Computed values

Compound  Theory  Remark  Minimum Al distance at the step's foot [Å]  Magnitude of the Hirshfeld spin moment at the step's foot [Bohr magnetons]
isolated Al adatom at an Ta-alloyed B-type step edge on Al(111) (Ta in alternate edge sites)  r²SCAN+rVV10  the added element's arrangement is assumed  2.68  0.00